r²SCAN+rVV10 gives Li adatom on freestanding perfect graphene, biaxially stretched by 6% (adsorbed state, relaxed) an atoms-in-molecules (AIM) charge on Li of 0.92 e and a r_min(Li–C) of 2.28 Å.